At the DFT (r2SCAN) level, α-Cu2P2O7 in C2/c shows an electron effective mass me* along the b direction of 4.8 m_0 and an effective mass of electrons at an angle of 26° to the normal of the ab plane of 13 m_0.

According to DFT (r2SCAN), Sc2Fe in I4/mmm has a ΔHf of 0.03 eV/atom.

At the r2SCAN+rVV10 level, cubic antiperovskite K3AuO shows an elastic modulus c11 of 53.1 GPa, an elastic modulus c12 of 8.8 GPa and an elastic modulus c44 of 9.8 GPa.

At the DFT (r2SCAN) level, Hf3Ti3NiSb2 in P-62m shows a Sb 5s PDOS per atom integrated over occupied states of 1.4, an antimony 5s band centre (filled states only, Fermi level at zero) of -10.63 eV, a Sb 5p PDOS per atom integrated over occupied states of 3.7 and an antimony 5p band centre (filled states only, Fermi level at zero) of -3.97 eV.

According to DFT (r2SCAN), Ti2V3Al3 in Pmmm has a mean atomic volume of 15.0 Å^3/atom.

According to DFT (r2SCAN), tetragonal SiS2 in I-42d has a modulus of rigidity (G) of 21.9 GPa, an E of 52.8 GPa, a Poisson's ratio ν of 0.21, a ρ_calc of 2.28 g cm⁻³, a bulk modulus (K) of 28.4 GPa and a universal anisotropy factor AU of 2.3. In experiments on SiS2 (orthorhombic, Ibam), the density is 2.02 g/cm³.

According to r2SCAN+U, KMnF4·H2O in C2/c has an electron effective mass m* of 23.00 m_0.

According to r2SCAN+rVV10, Co2PdTe3 in P21/m has a ΔHf of -0.09 eV/atom.